DFT results

1. Ge4La2Pd3Ru [P-4m2, No. 115]: r²SCAN La 5d orbital occupancy per atom 2.1, band center ε_5d − E_F of occupied La states -2.66 eV, La 4f orbital occupancy per atom 0.2, band center ε_4f − E_F of occupied La states -2.00 eV, Ru 4d orbital occupancy per atom 7.4, band center ε_4d − E_F of occupied Ru states -2.29 eV
2. Cr3Ir7 [C2/m]: r²SCAN Cr 3d orbital occupancy per atom 5.0, band center ε_3d − E_F of occupied Cr states -2.34 eV, Ir 5d orbital occupancy per atom 7.9, band center ε_5d − E_F of occupied Ir states -3.68 eV